{"compound": "gaseous Ni(CH3)2", "method": "r2SCAN-D4//ωB97X-D3(BJ)", "remark": "a ground state's spin is unsure", "energy of the singlet relative to the triplet [kJ/mol]": -21.9}
{"compound": "gaseous CuOI", "method": "r2SCAN-D4//ωB97X-D3(BJ)", "remark": "the singlet is spin-contaminated, so the true gap may be twice this", "energy of the singlet relative to the triplet [kJ/mol]": 35.7}
{"compound": "gaseous RhO(C2H4)2(acac)", "system": "acac: acetylacetonate", "method": "PW6B95-D3(BJ)//ωB97X-D3(BJ)", "remark": "the singlet is spin-contaminated, so the true gap may be twice this", "energy of the singlet relative to the triplet [kJ/mol]": 32.2}
{"compound": "gaseous Mo(CH3CH(CH3)O)I3", "method": "PW6B95-D3(BJ)//ωB97X-D3(BJ)", "remark": "the singlet is spin-contaminated, so the true gap may be twice this", "energy of the singlet relative to the triplet [kJ/mol]": 29.5}
{"compound": "gaseous Ni(OOH)Cp", "method": "PW6B95-D3(BJ)//ωB97X-D3(BJ)", "remark": "the singlet is spin-contaminated, so the true gap may be twice this", "energy of the singlet relative to the triplet [kJ/mol]": 27.3}
{"compound": "gaseous NiH(dmap)", "system": "dmap: 1-dimethylamino-2-propoxide", "method": "ωB97M-V//ωB97X-D3(BJ)", "remark": "the singlet is spin-contaminated, so the true gap may be twice this", "energy of the singlet relative to the triplet [kJ/mol]": 30.2}
{"compound": "gaseous RhHBrCl3", "method": "ωB97M-V//ωB97X-D3(BJ)", "remark": "the singlet is spin-contaminated, so the true gap may be twice this; a species has a lower, rearranged form", "energy of the singlet relative to the triplet [kJ/mol]": 5.0}
{"compound": "gaseous Ni((CH3)3CNH)(acac)", "system": "acac: acetylacetonate", "method": "PBE0-D3(BJ)//ωB97X-D3(BJ)", "remark": "the singlet is spin-contaminated, so the true gap may be twice this", "energy of the singlet relative to the triplet [kJ/mol]": 30.9}
{"compound": "gaseous Ir(SiCl3)Cl2", "method": "ωB97M-V//ωB97X-D3(BJ)", "remark": "strong spin-orbit coupling is left out", "energy of the singlet relative to the triplet [kJ/mol]": 13.7}